alpha-zinc silicate; r²SCAN for the defects, against the other code's G0W0 band edges; depth of the n-type pinning level below the G₀W₀ quasiparticle CBM: -0.27 eV
chalcopyrite lithium indium telluride; r²SCAN+rVV10 for the defects, against the other code's G0W0 band edges; depth of the n-type pinning level below the G₀W₀ quasiparticle CBM: 0.24 eV